First-principles data

NbMo3SSe7 [P3m1], +0.8% biaxial strain in the (0001) plane by r2SCAN+rVV10 => ε_⊥ (normal to the (0001) plane) -0.329 %
Cd1 Li2 S1 Te1 [#156], +4.5% biaxial strain in the (0001) plane by hybrid DFT (HSE06) => ε_⊥ (normal to the (0001) plane) -3.254 %
Hf2TiW3C2 [P3m1], +0.75% biaxial strain in the (0001) plane by DFT (r2SCAN) => ε_⊥ (normal to the (0001) plane) -0.509 %
niobium tin platinum telluride NbSnPtTe₆ [#146], -1% biaxial strain in the (0001) plane by r2SCAN+rVV10 => ε_⊥ (normal to the (0001) plane) 1.312 %